Simulation summary

We ran HSE06 hybrid DFT on the complex formed by a magnesium substitutional on hafnium and a zirconium substitutional on hafnium (Mg_Hf–Zr_Hf) in monoclinic HfO₂ (charge -1, spin 1/2, about C1 symmetry, nucleus: O with 1 Zr at 1.97 Å, 1 Mg at 2.02 Å and 1 Hf at 2.07 Å, 2.77 Å from the atom with the most spin) (remark: this charge is never the stable one) and found that its isotropic hyperfine parameter a for ¹⁷O is -4.91 MHz, its axial component of the ¹⁷O hyperfine tensor, (A∥ − A_iso)/2 is -3.73 MHz, its ¹⁷O quadrupolar coupling constant CQ is 0.79 MHz, its nuclear quadrupole coupling asymmetry η is 0.80, its Voronoi spin population of the atom is 0.020 electrons and its s-projected spin magnetization within the atom's PAW sphere is 0.001 electrons. We ran HSE06 hybrid DFT on Cl on O's site next to N on O's site in monoclinic ZrO2 [P21/c] (charge -1, spin 1/2, on the O site with 4 Zr at a mean 2.21 Å and the O site with 3 Zr at a mean 2.09 Å, about C1 symmetry, nucleus: O with 4 Zr at 2.15 to 2.28 Å, 3.75 Å from the atom with the most spin) and found that its isotropic hyperfine parameter a for ¹⁷O is -0.68 MHz, its axial component of the ¹⁷O hyperfine tensor, (A∥ − A_iso)/2 is -2.41 MHz, its Voronoi spin population of the atom is 0.023 electrons and its atomic p spin population ρp (PAW sphere) is 0.008 electrons.